DFT results

Compound; Symmetry; Case; Theory; Remark; Result
the reaction cyclo[C(CCH)CHCHCHCHCH]* → cyclo[C(CCH)CCHCHCHCH]* + H* on Mo(110) precovered with 10.7 O per nm²; -; 1.12 nm² cell; optB88-vdW//rev-vdW-DF2; "the same calculation in rev-vdW-DF2 missed its lab check on clean surfaces' barriers; the layer has a lower arrangement that the search missed; the layer rearranges into a higher form than its reference, and a lower one may exist"; transition-state destabilization relative to the clean surface, both energies referenced to the gas (positive = less stable) 2.07 eV
hydroxylated bixbyite Y2O3(111) substrate with 3.1 × 10¹⁴ bridging OH groups/cm²; -; "surface Y atom (bonded to 5 O; 1.2 Å below the surface's top heavy atom; one of 3 alike)"; r²SCAN+rVV10; -; "distance from Y to its nearest bonded O neighbour 2.18 Å; largest bond length d(Y–O) 2.43 Å"
Si(100)-(2×1), with one H on each dimer atom; -; "etch step F2(g) → F (on a further Si and a further Si) + F (on a further Si), with the surface's Si-Si and Si-Si parted (the first reaction of F2 near the Si-O back bond of (*O)(*Si)(*SiH)SiH; O inserted in one of its back bonds), 1.18 nm² cell"; rev-vdW-DF2//r²SCAN+rVV10; not checked against measurements; relative energy of the product (separated reactants = 0) -5.25 eV
amorphous phase of In-Ga-Zn-O with 3:1:1 cation stoichiometry; -; "Ga atom (bonded to 5 O; 3.71 Å from the defect) at an O vacancy holding two H (charge +2; as one H on metal and a hydroxyl; the missing O was bonded to 3 In; nearest metals In at 1.8 Å, In at 2.5 Å, In at 2.7 Å, Zn at 3.3 Å and In at 3.5 Å)"; r²SCAN; "such values missed their lab check; a learned potential made the glass"; "⁷¹Ga C_Q 12.5 MHz; η (EFG) 0.38"
HF/Ru(10-10), clean surface; -; associative (non-dissociative) adsorption at 1.09 nm⁻²; r²SCAN+rVV10; -; "total Bader charge summed over the adsorbate atoms, net of nuclear charge -0.06 e; change in surface work function due to the adsorbate 0.04 eV"
Cl/Si(001)-(2×1); -; reaction SiH3(g) + Cl* → SiH3Cl(g) (abstraction by a radical) at a surface Ge atom next to Si, surface cell area 2.36 nm²; r²SCAN+rVV10; "this method missed its lab check on barriers; no saddle was found"; "energy barrier measured from the start of the path 0.00 eV; overall reaction barrier, maximum energy rise from any state to a subsequent state, including product desorption 0.25 eV"
gaseous C2F4; -; name: tetrafluoroethylene; ωB97M-V//ωB97X-D3(BJ); the ion is at best metastable; "C-centred 2p character of the orbital holding the additional electron in the structurally relaxed anion 57 %; C-centred 2s character of the orbital holding the additional electron in the structurally relaxed anion 16 %; F-centred 2p character of the orbital holding the additional electron in the structurally relaxed anion 16 %; contribution from outside the free atoms' occupied shells to the extra electron's orbital in the optimised anion 11 %; RMS radius of the excess-electron orbital in the relaxed anion 1.6 Å"
the gas-phase insertion SiH(N(CH3)2)3 + SiH2 → CH3N(CH3)Si(N(CH3)2)(SiH3)N(CH3)CH3; -; -; ωB97M-V//ωB97X-D3(BJ); -; "Eckart tunneling correction factor for the highest transition state at 100 °C 1; Eckart tunneling correction factor for the highest transition state at 200 °C 1; Eckart tunneling correction factor for the highest transition state at 300 °C 1; Eckart tunneling correction factor for the highest transition state at 400 °C 1"
bare anatase TiO2(101); -; ordered monolayer of the thiol C12H10S (R-SH → RS* + H*, R = biphenyl-4-yl, H* on a surface anion), 3.45 molecules per nm², 2 per cell; r²SCAN+rVV10 on rev-vdW-DF2 geometries; "not checked against measurements; protons moved, so the layer isn't quite the equation's product"; energy change per molecule on reaction of the gas with the uncoated surface (negative if energy is released) -1.42 eV
O vacancy with 2 added H atoms near the amorphous Al2O3/amorphous InGa3Zn2O8 interface; -; 0.7 Å deep in a-Al2O3, measured from interface 1; HSE; "one site in one model; the passivant doesn't stay bonded at the defect"; total spin magnetisation in charge state +4 0.00 μB
OH⁻ formation from gaseous GaF2(OH) by electron-induced ion-pair dissociation, leaving GaF2⁺; -; -; B2GP-PLYP-D3(BJ)//ωB97X-D3(BJ); not checked against measurements; thermochemical reaction threshold ΔE(0 K) 11.74 eV
amorphous phase of In-Ga-Zn-O with 1:1:2 cation stoichiometry; -; "interstitial H (charge 0; as H on metal; nearest metals Zn at 1.7 Å, Zn at 1.7 Å, Ga at 2.7 Å, Zn at 3.1 Å and In at 3.2 Å)"; LAK on r²SCAN geometries; "not checked against measurements; a learned potential made the glass; the structure isn't a minimum in HSE06; this form is never the stable one in HSE06"; "rms width of the whole ESR spectrum from In, Ga and H hyperfine coupling 12.2 mT; rms EPR linewidth ΔB_rms (whole pattern, In, Ga and H hyperfine structure, top-contributing nucleus left out) 7.2 mT; spin participation number divided by the number of atoms in the cell (N ≈ 160) 0.055"
clean Cu(111) surface; -; "reaction RuCp2 → C10H9Ru* + H* (by C-H scission; RuCp2 = bis(cyclopentadienyl)ruthenium) at a full inhibitor layer of pyridine (bound by pyridine → C5H4N* + ½ H2; 4.7 per nm²), less one molecule per cell,, 1.48 nm² surface unit cell, gas-phase pressure of 10 Pa"; transition-state theory on rev-vdW-DF2//r²SCAN+rVV10; "not checked against measurements; with estimated vibrations"; "Arrhenius activation energy referenced to the adsorbed state at 250 °C 1.84 eV; decadic logarithm of the rate coefficient in s⁻¹ for reaction out of the adsorbed state at 250 °C -5.0; log10 k_r (reverse reaction, k_r in s⁻¹) at 250 °C 6.5; log10 of the reactive sticking coefficient at 250 °C -17.3"
dried amorphous SiO2 substrate with exposed, strained silicon sites and 1.4 × 10¹⁴ free OH groups per cm²; -; "C atom (in C2H6Al; bonded to 3 H and Al; one of 2 alike) of reacted AlMe3 (split into C2H6Al (on O) and CH3 (on Si)), at a coverage of 0.69/nm²"; HSE06 ΔSCF on r²SCAN+rVV10 geometries; "not checked against measurements; one small patch, and a learned potential made the glass; the surface is metastable, as it has a lower form; other products may be lower"; C 1s CLS (reference: C bonded to 3 H and Al in TMAl gas) -0.51 eV
bare C54-phase TiSi2(001); -; H2 adsorbed, 1.57 nm² surface unit cell; r²SCAN+rVV10; the slab has a lower form; "shortest H–Ti distance between the molecule and the surface (H in the molecule, Ti in the surface) 2.03 Å; Δd/d_0 of the molecule's most elongated H-H bond upon adsorption 6 %; net charge of the adsorbed molecule by Bader charge analysis -0.09 e"
gaseous FeCl3; -; name: iron trichloride; CCSD(T)//ωB97X-D3(BJ); "not checked against measurements; a ground state's spin is unsure"; adiabatic IP 11.23 eV
TaSi2; P6222; Ge on Ta's site at the stacking fault on (0001), with a shift of 1/6[2-1-10]; PBEsol on r²SCAN geometries; "not checked against measurements; a lower structure may be missing"; segregation energy at the site closest to the fault plane (negative = bound) -0.129 eV
bare Ir(111); -; "C atom (bonded to 2 H, O and C; one of 4 alike) of intact adsorbed Si(OEt)4, coverage 0.98 per nm²"; r²SCAN ΔSCF on r²SCAN+rVV10 geometries; its lab check passed, but had no case like this; binding energy of the C 1s photoemission line (zero at the Fermi level, calibrated using one measured line) 286.11 eV
GaSb; F-43m; antiphase boundary on (110), under 3% compressive strain along the plane's normal, counting the work against that constant stress, repeated every 30 Å; TASK on r²SCAN geometries; not checked against measurements; computed band gap of the perfect crystal 0.870 eV
polar orthorhombic (Pca21) ZrO2 with Se on 1.56% of the anion sites; -; stress-free, Zr32O63Se cell, single domain, axis 1 the long one and 3 along the polarization as counted from fluorite; r²SCAN; not checked against measurements; "piezoelectric coefficient e33 -1.53 C/m2; piezoelectric coefficient e31 -2.00 C/m2; piezoelectric coefficient e32 -1.98 C/m2; piezoelectric coefficient e15 -0.33 C/m2; piezoelectric coefficient e24 0.76 C/m2"
gas-phase dissociative electron attachment e⁻ + AlBr3(PMe3) → AlBr3⁻ + PMe3; -; -; ωB97M-V//ωB97X-D3(BJ); not checked against measurements; thermochemical reaction threshold ΔE(0 K) 0.12 eV
the aqueous cleavage of the Ge-Si bond of Ge(OH)3-SiH3 (a cluster model of SiGe) by water; -; 3 further explicit waters, in pure water, associative path; r²SCAN-D4/SMD//B3LYP-D4; "this method missed its lab check; in ωB97M-V/SMD it lies below a neighboring minimum, so is no barrier from that side"; "G_rel of the 1st TS (Ge–O formation with 2-fold H transfer, 25 °C, separated reactants as reference) 61.2 kJ/mol; free energy of the third transition state (2 hydrogen transfers) relative to the isolated reactants at 25 °C 146.8 kJ/mol"
amorphous Al2O3 surface bearing 7.2 OH groups per nm²; -; "reaction [C8H17S]* + Mo(CO)6 → [C8H17S]Mo(CO)5* + CO at a full inhibitor layer of 1-octanethiol (bound by OctSH + OH* → C8H17S* + H2O; 4.5 per nm²), less one molecule per cell,, 1.11 nm² surface unit cell"; ωB97M-V//r²SCAN+rVV10; "not checked against measurements; one patch of a glass that a learned potential made; the slab has a lower form"; "reaction energy before product desorption, relative to the separated reactants 0.53 eV; reaction energy including product desorption, relative to the separated reactants 0.69 eV"
gas-phase dissociation Zn(allyl)Me → Zn(allyl) + CH3; -; -; PBE0-D3(BJ)//ωB97X-D3(BJ); not checked against measurements; BDE(0 K) 2.91 eV
gas-phase reaction Ge(NEt2)4 + HF → GeF(NEt2)3 + HNEt2; -; -; ωB97M(2)//PBE0-D3(BJ); not checked against measurements; ΔrH(298 K) -69.9 kJ/mol
gas-phase reaction PH2 → PH + H; -; -; ωB97M(2)//PBE0-D3(BJ); -; bond dissociation enthalpy, ΔH_298 320.6 kJ/mol
Ga-Zn-O in the amorphous phase (Ga:Zn at. ratio 5:1); -; "O atom (bonded to 2 Ga and 1 Zn; 3.28 Å from the defect) at an O vacancy (charge +2; the missing O was bonded to 3 Ga; nearest metals Ga at 2.3 Å, Ga at 2.3 Å, Ga at 2.6 Å, Ga at 2.8 Å and Ga at 3.5 Å)"; r²SCAN; "not checked against measurements; a learned potential made the glass; without the cell's charged background, about 0.2 eV higher per unit of positive charge; with the core hole its sign may differ"; "initial-state ΔBE(O 1s) vs. the O mean in the defect-free film -0.13 eV; initial-state O 1s core-level binding energy shift relative to the same atom in the defect-free structure 0.07 eV"
free pair of neutral oxygen and titanium atoms; -; lowest state found, positive when the dipole vector (− to +) points toward Ti; scalar-relativistic r²SCAN; -; "dipole moment with the atoms 0.4 Å apart -1.22 D; dipole moment with the atoms 0.45 Å apart 0.31 D; dipole moment with the atoms 0.5 Å apart -0.16 D; dipole moment with the atoms 0.6 Å apart -1.29 D; dipole moment with the atoms 0.7 Å apart -2.52 D; dipole moment with the atoms 0.8 Å apart -3.33 D"
Au2Al; Pnma; r2SCAN structure, axes b < a < c; HSE; -; specific Sharvin conductance, (111) plane 0.560 ×10¹⁵ S/m²
V_OH defect (one H inside an O vacancy) in amorphous In2O3; -; site-averaged value; DD-PBE0; "a learned potential made the glass; not checked against measurements; only 7 of 21 sites gave a value; leaves out sites that trap nothing, so probably too deep for the whole film; some of its traps are shallow in r2SCAN, and may ionise in a larger cell"; "(+/-) CTL below the CBM -0.87 eV; (+1/-1) charge transition level below the conduction band minimum, after any downhill hop in each charge state -1.13 eV"
amorphous InGaZnO4; -; "Zn atom (bonded to 4 O; 3.64 Å from the defect) at an O vacancy holding two H (charge 0; as two H on metals; the missing O was bonded to 2 In, 1 Ga and 1 Zn; nearest metals Ga at 2.1 Å, In at 2.2 Å, Zn at 2.3 Å, In at 2.5 Å and Zn at 3.2 Å)"; r²SCAN; "not checked against measurements; a learned potential made the glass; with the core hole its sign may differ"; "initial-state ΔBE(Zn 1s) vs. the Zn mean in the defect-free film 0.46 eV; initial-state Zn 1s core-level binding energy shift relative to the same atom in the defect-free structure 0.09 eV"
the gas-phase reaction SiH2(NHtBu)2 → SiH(NHtBu) + tBuNH2; -; -; transition-state theory on r²SCAN-D4//PBE0-D3(BJ); not checked against measurements; "log10 of the high-pressure-limit unimolecular rate constant k∞ in s⁻¹ at 200 °C -17.0; log10 of the high-pressure-limit unimolecular rate constant k∞ in s⁻¹ at 300 °C -11.6; log10 of the high-pressure-limit unimolecular rate constant k∞ in s⁻¹ at 400 °C -7.9"